DFT results

1. monoclinic Mn3O4F2 (P2_1/c): r2SCAN+U ΔEf -2.18 eV atom⁻¹
2. orthorhombic HfRh2 (Cmmm): r²SCAN average Bader charge of Hf 1.69 e, average Bader charge of Rh -0.85 e
3. monoclinic Na3In3CrBr8 (C2/m): r2SCAN+U+rVV10 Cr atomic magnetic moment μ(Cr) 3.61 μ_B
4. cubic TiPdAuIn (F-43m): r²SCAN N_3d(EF) of Ti in states/(eV·Ti atom) 1.41, N_4d(EF) of Pd in states/(eV·Pd atom) 0.23, N_5d(EF) of Au in states/(eV·Au atom) 0.13, N_5s(EF) of In in states/(eV·In atom) 0.022, N_5p(EF) of In in states/(eV·In atom) 0.29
5. rhombohedral K2LiSbBr6 (R-3): r2SCAN+rVV10 Vzz(Br) 24.3 ×10²¹ V/m², asymmetry parameter of the electric field gradient at Br 0.02, Br quadrupolar coupling constant CQ (absolute value) 181 MHz, highest nuclear quadrupole resonance frequency of bromine 90.6 MHz
6. SrRhPb (C2/m): r²SCAN mean Sr Bader volume 20.7 Å3, mean Rh Bader volume 25.7 Å3, mean Pb Bader volume 34.4 Å3
7. monoclinic Rb2PuHfTe4 (P2/m): r2SCAN+rVV10 average Bader charge of Rb 0.76 e, average Bader charge of Pu 1.47 e, average Bader charge of Hf 1.79 e, average Bader charge of Te -1.20 e
8. tetragonal NiGaAl4 (I4_1/amd): r²SCAN V/N 16.4 Å^3/atom
9. orthorhombic Zn3As2O6 (Pbam): r²SCAN B/G 2.77, longitudinal speed of sound 4.33 km/s, sound velocity vT (shear mode) 2.14 km/s, average sound velocity 2.40 km/s, Debye temperature (ΘD) 286 K, glass limit of κ_lat 0.76 W/m-K
10. cubic Nb6CrGa (Pm-3): r²SCAN electronic DOS at the Fermi energy 0.62 per eV per atom
11. monoclinic BaSr2Al2As4 (C2/m): r2SCAN+rVV10 shifted to the HSE06 gap calculated absorption edge offset above Eg 0.38 eV, energy at which direct absorption first reaches 10 per micrometre 2.33 eV, α at 589 nm (direct transitions only) 8.3 per μm, photovoltaic efficiency limit of a 0.5 μm film from direct optical transitions 19.6 %
12. orthorhombic Ti6MnRh5 (Cmmm): r²SCAN Mn atomic magnetic moment μ(Mn) 0.59 μ_B
13. tetragonal Sr2NiPd3Ga4 (P-4m2): r²SCAN absorption cross section per particle volume (C_abs/V) for a small sphere immersed in water, 400 to 700 nm 31 μm²/μm³, absorption cross section per particle volume (C_abs/V) for a small sphere immersed in water, 700 to 1350 nm 4.1 μm²/μm³
14. Sc3AsTe (P21/m): r²SCAN (remark: metallic, and in good metals electrons carry most of the heat) B/G 1.80, longitudinal speed of sound 5.13 km/s, sound velocity vT (shear mode) 2.90 km/s, average sound velocity 3.22 km/s, Debye temperature (ΘD) 339 K, glass limit of κ_lat 0.76 W/m-K
15. orthorhombic Mn5Fe3 (Cmmm): r²SCAN average Bader charge of Mn 0.15 e, average Bader charge of Fe -0.25 e
16. RbK2P (Fm-3m): r2SCAN+rVV10 electron DOS effective mass 0.20 m0, effective density of states in the conduction band at 300 K 2.3e+18 per cm³, energy separation to the next conduction band 1.20 eV, hole mass 1.6 m0, density-of-states mass md* for holes 9.4 m0, Nv at 300 K 7.2e+20 per cm³
17. monoclinic AlNbO4: HSE calculated minimum direct band gap 4.92 eV, calculated SOC-corrected band gap 4.67 eV
18. hexagonal Nb2Co12P7 (P-6): r²SCAN (ρλ)_max (worst transport axis) 91.6 ×10⁻¹⁶ Ω m², spin polarisation of the current 44 %
19. tetragonal CaInP (P4/nmm): r2SCAN+rVV10 colour parameter L* 64, a* value 3, color parameter b* -1, C* value in CIELAB color space 3
20. tetragonal YBi(PO4)2 (I-4m2): r²SCAN ΔEf -2.67 eV atom⁻¹
21. monoclinic VRh8Ga2 (C2/m): r²SCAN plasma frequency 2.89 eV, vF,rms 2.33 ×10⁵ m/s, ρ·λ 15.5 ×10⁻¹⁶ Ω m², plasma frequency along the direction where it is lowest 2.57 eV, highest plasma frequency ωp in any direction 3.10 eV, ρ × λ (best axis) 14.2 ×10⁻¹⁶ Ω m²
22. monoclinic RbAlBP2O8(OH) (P2_1/c): r²SCAN Vzz(Rb) 3.19 ×10²¹ V/m², asymmetry parameter of the electric field gradient at Rb 0.55, Rb quadrupolar coupling constant CQ (absolute value) 10.3 MHz, highest nuclear quadrupole resonance frequency of rubidium 5.39 MHz, Vzz(Al) -0.71 ×10²¹ V/m², asymmetry parameter of the electric field gradient at Al 0.86
23. LaYRh6B4 (Pmmm): r²SCAN real permittivity ε′ at 633 nm -2.2, imaginary part of the dielectric function at 633 nm 17
24. orthorhombic Mg6Ga5Al (Immm): r²SCAN interband contribution to ε2 at 0.5 eV 117, interband contribution to ε2 at 0.75 eV 31, interband contribution to ε2 at 1 eV 25, interband contribution to ε2 at 1.25 eV 39, interband contribution to ε2 at 1.5 eV 18, interband contribution to ε2 at 2 eV 21
25. ScFe4As12 (Im-3): r²SCAN 4p orbital population per As atom (occupied states) 3.4, arsenic 4p band centre (filled states only, Fermi level at zero) -3.52 eV
26. Ti5MnGa2 (I4/mmm): r²SCAN reflectivity (450 nm) 55 %, reflectivity (550 nm) 53 %, reflectivity (633 nm) 52 %, reflectivity (650 nm) 53 %
27. tetragonal Ca2Ni3RuAs4 (P-4m2): r²SCAN 3d orbital population per Ni atom (occupied states) 8.9, nickel 3d band centre (filled states only, Fermi level at zero) -2.26 eV, 4d orbital population per Ru atom (occupied states) 7.5, ruthenium 4d band centre (filled states only, Fermi level at zero) -2.58 eV, 4s orbital population per As atom (occupied states) 1.7, arsenic 4s band centre (filled states only, Fermi level at zero) -11.91 eV
28. monoclinic Ag2Ni(BO3)2 (C2/m): r2SCAN+U shifted to the HSE06 gap principal refractive index at 589 nm (5° from a) 2.78, n (E ∥ b, λ = 589 nm) 3.35, refractive index at 589 nm for light polarized nearly perpendicular to the ab plane 1.86
29. ScZrRuRh (P4mm): r²SCAN ΔEf -0.87 eV atom⁻¹
30. monoclinic C8H14Cl2Cu2N4S2 (P2_1/c): r2SCAN + SOC valence-band spin splitting 0.00 meV, valence-band spin-splitting constant 0.00 eV Å, spin-splitting energy ΔE (CB) 0.00 meV, spin-splitting coefficient αCB 0.00 eV Å
31. trigonal Co2Al2Ge (P-3m1): r²SCAN Al quadrupolar coupling constant CQ (absolute value) 8.51 MHz, highest nuclear quadrupole resonance frequency of aluminum 2.55 MHz, Vzz(Ge) 14.9 ×10²¹ V/m², asymmetry parameter of the electric field gradient at Ge 0.00, Ge quadrupolar coupling constant CQ (absolute value) 70.5 MHz, highest nuclear quadrupole resonance frequency of germanium 11.8 MHz
32. CsCl-type LaAg: r²SCAN reflectivity (450 nm) 44 %, reflectivity (550 nm) 54 %, reflectivity (633 nm) 50 %, reflectivity (650 nm) 52 %